Compound  Case  Theory  Remark  ¹⁷O C_Q [MHz]
amorphous InGaZnO4 generated with a cooling rate of 3 K/ps  O atom (bonded to 3 In and 1 Ga; 3.82 Å from the defect) at interstitial H (charge +1; as a hydroxyl; nearest metals Zn at 2.5 Å, Zn at 2.6 Å, In at 2.7 Å, Zn at 2.9 Å and Zn at 3.0 Å)  HSE06 on r²SCAN geometries  such values missed their lab check; a learned potential made the glass; the sign means little, as η is near 1  -2.35